Computed values

With GGA-PBEsol, we obtain for a Si atom occupying a C lattice site (6-fold site) in Al$_{8}$C$_{3}$N$_{4}$ (space group R$\bar{3}$m, No. 166) (1 in 9) a density of states within about 0.4 eV of the Fermi level of 0.111 states/eV per atom. With MS-B86bl, we obtain for an Os atom occupying a Fe lattice site in Mn$_{3}$Fe$_{2}$Ge$_{3}$ (space group P6$_{3}$/mcm, No. 193) (1 in 8) a density of states within about 0.4 eV of the Fermi level of 0.505 states/eV per atom, a spin polarisation near the Fermi level of -33.54 %, a net spin moment of the cell of 53.31 μB and a largest spin moment on one atom of 3.438 μB. Calculations on a neutral vacancy on the Pd sublattice in Pt$_{4}$Pd$_{4}$Bi (space group I4/mmm, No. 139) (27-atom cell) with r²SCAN yield a density of states within about 0.4 eV of the Fermi level of 0.924 states/eV per atom. With rev-vdW-DF2, we obtain for NbW$_{2}$MoS$_{8}$ (space group Imm2, No. 44) a density of states within about 0.4 eV of the Fermi level of 0.288 states/eV per atom. Calculations on a neutral vacancy on the Pd sublattice (site 1 of 3) in Fe$_{4}$PtPd$_{3}$ (space group Cmmm, No. 65) (32-atom cell) with r²SCAN yield a density of states within about 0.4 eV of the Fermi level of 0.660 states/eV per atom, a spin polarisation near the Fermi level of -61.39 %, a net spin moment of the cell of 56.11 μB and a largest spin moment on one atom of 3.303 μB. With HSE, we obtain for CuAl2-type Ta2Ni (space group I4/mcm) a density of states within about 0.4 eV of the Fermi level of 0.664 states/eV per atom, a shear modulus (Hill average) of 96.95 GPa, a Young's modulus (Hill average) of 255.4 GPa, an elastic constant C11 of 351.2 GPa, an elastic constant C12 of 212.8 GPa and an elastic constant C13 of 136.2 GPa. With WC, we obtain for CsCl-type PdIn a density of states within about 0.4 eV of the Fermi level of 0.350 states/eV per atom. Calculations on In substituting for Sn in Rh7Sn (space group Fm-3m) (1 in 4) with r2SCAN+SOC yield a density of states within about 0.4 eV of the Fermi level of 1.043 states/eV per atom. Calculations on Nb6InS8 (space group P3) with GGA-PBEsol yield a density of states within about 0.4 eV of the Fermi level of 0.332 states/eV per atom. Calculations on Lu substituting for Y in YB4 (space group P4/mbm) (1 in 8) with optB88-vdW yield a density of states within about 0.4 eV of the Fermi level of 0.116 states/eV per atom. Calculations on neutral antisite vanadium on the Zn sublattice in ZnVAlO$_{4}$ (space group Imma, No. 74) (28-atom cell) with AM05 yield a density of states within about 0.4 eV of the Fermi level of 0.352 states/eV per atom, a spin polarisation near the Fermi level of 98.48 %, a net spin moment of the cell of 10.99 μB and a largest spin moment on one atom of 2.058 μB. Calculations on a neutral vacancy on the Si sublattice (site 1 of 8) in Zr$_{3}$Ti$_{4}$NiSi$_{8}$ (space group Pm, No. 6) (32-atom cell) with r2SCAN+rVV10 yield a density of states within about 0.4 eV of the Fermi level of 0.570 states/eV per atom. With vdW-DF-C09, we obtain for a Mn atom occupying a Ti lattice site in 1T-titanium diselenide (space group P$\bar{3}$m1, No. 164) (1 in 9) a density of states within about 0.4 eV of the Fermi level of 0.362 states/eV per atom, a spin polarisation near the Fermi level of 0.28 %, a net spin moment of the cell of 2.902 μB and a largest spin moment on one atom of 2.971 μB. Calculations on a neutral Zr-on-Ga antisite in Zr4GaSnC2 (space group P-6m2) (32-atom cell) with r2SCAN+SOC yield a density of states within about 0.4 eV of the Fermi level of 0.407 states/eV per atom. With DFT-LDA, we obtain for TiRh$_{2}$Au$_{6}$ (space group Immm, No. 71) a density of states within about 0.4 eV of the Fermi level of 0.556 states/eV per atom. Calculations on Zr$_{3}$O (space group P$\bar{3}$1c, No. 163) with DFT-LDA yield a density of states within about 0.4 eV of the Fermi level of 0.596 states/eV per atom. With BEEF-vdW, we obtain for TaNi$_{2}$AlGe$_{2}$ (space group I4mm, No. 107) a density of states within about 0.4 eV of the Fermi level of 0.433 states/eV per atom. With r²SCAN, we obtain for neutral antisite Ge on the C sublattice (next to 1 C) in GeSi$_{8}$C$_{3}$ (space group Pmm2, No. 25) (24-atom cell) a density of states within about 0.4 eV of the Fermi level of 0.072 states/eV per atom. With r2SCAN+SOC, we obtain for Ba$_{2}$Pt$_{3}$AgSn$_{4}$ (space group P$\bar{4}$m2, No. 115) a density of states within about 0.4 eV of the Fermi level of 0.472 states/eV per atom. Calculations on Ir2Co4Ni (space group Imm2) with GGA-PBEsol (remark: doubtful: it relaxed to a cell whose proportions differ from the given one's by over 8%) yield a density of states within about 0.4 eV of the Fermi level of 1.376 states/eV per atom, a spin polarisation near the Fermi level of -18.94 % and a largest spin moment on one atom of 1.660 μB. With optB88-vdW, we obtain for ordered CoNiGe$_{1.5}$Si$_{2.5}$ (space group Cm, No. 8) a density of states within about 0.4 eV of the Fermi level of 0.251 states/eV per atom. With HISS, we obtain for a neutral interstitial H atom in In$_{3}$AsS$_{2}$ (space group Immm, No. 71) (30-atom cell) a density of states within about 0.4 eV of the Fermi level of 0.202 states/eV per atom. Calculations on Y$_{2}$Ge (space group P31m, No. 157) with MS-PBEl yield a density of states within about 0.4 eV of the Fermi level of 1.154 states/eV per atom. Calculations on Ca$_{3}$Pd$_{2}$ (space group R$\bar{3}$, No. 148) with HSE yield a density of states within about 0.4 eV of the Fermi level of 0.366 states/eV per atom.